We ran PBEsol on orthorhombic Sc4Zn3CuSn4 (Imm2, no. 44) and found that its lowest optical phonon at the zone centre (negative if imaginary) is -76.36 cm⁻¹.

We ran PBEsol on monoclinic ordered Mg0.25Zn0.5Cd0.25Te0.25S0.25Se0.5 (Pm, no. 6) (remark: doubtful) and found that its mean electronic relative permittivity is 6.952 and its long-wavelength refractive index (mean over directions) is 2.637.

We ran r2SCAN+D3(BJ)-ATM+SOC on monoclinic ScAg3As2O8 (C2/m, no. 12) (+3% uniaxial strain along [010]) and found that its energy relative to the unstrained cell is 4.500 meV/atom and its uniaxial stress, positive in tension is 3.633 GPa.

When rhombohedral ordered Mg0.8Zn0.2S0.6Se0.4 (R3m, no. 160) (-1% biaxial strain in the (0001) plane) is calculated with r2SCAN, the strain normal to the (0001) plane is 0.728 %.

When orthorhombic RbLi2Bi (Pmmn, no. 59) is calculated with WC, the formation energy is -0.5 eV/atom.

We ran SevenNet-0 (machine-learned potential) on orthorhombic MoPd3 (Pmmn, no. 59) and found that its bulk modulus is 189 GPa.

When tetragonal FePtAgNi5 (P4/mmm, no. 123) is calculated with PBEsol, the formation energy is 0.1 eV/atom.

We ran SOGGA on Nb6RhGa (Pm-3) and found that its density of states within about 0.2 eV of the Fermi level is 1.160 states/eV per atom.